First-principles data

InGaZnO₄ with an amorphous structure, Ga atom (neighbours O at 1.86, 1.87, 1.89, 1.92 and 2.13 Å; nearest metal Ga at 2.88 Å; 2.5 Å from the defect) at interstitial H (charge +1; as a hydroxyl; nearest metals Ga at 2.5 Å, In at 2.6 Å, In at 2.7 Å, In at 2.9 Å and Ga at 2.9 Å)
functional: HSE06 ΔSCF on r²SCAN geometries
remark: not checked against measurements; a learned potential made the glass; includes a lasting rearrangement of the glass; without the cell's charged background, about 0.2 eV higher per unit of positive charge
ΔEB(Ga 2p) with respect to the pristine-film Ga average: 0.10 eV